tetragonal MnN8U4 [P4/mmm] by r²SCAN -> net magnetization 0.0 Bohr magnetons per atom
triclinic C2Na6O6S [P-1] by r²SCAN -> net magnetization 0.0 Bohr magnetons per atom
CaSc2ThHfN5 [Cm] by r²SCAN -> net magnetization 0.0 Bohr magnetons per atom
monoclinic Hf2N10Ta6Y [Pm] by r²SCAN -> net magnetization 0.0 Bohr magnetons per atom
orthorhombic AsCsS5Se [Pnma] by r2SCAN+rVV10 -> net magnetization 0.0 Bohr magnetons per atom
rhombohedral GeSbTe3 [R3m] by r2SCAN+rVV10 -> net magnetization 0.0 Bohr magnetons per atom
Ta5Fe5Ru5Ga3Al2 [P4/nmm] by r²SCAN (remark: the magnetic order is undecided) -> net magnetization 0.0 Bohr magnetons per atom
tetragonal BNb2Pt6 [I4/mcm] by r2SCAN+rVV10 -> net magnetization 0.0 Bohr magnetons per atom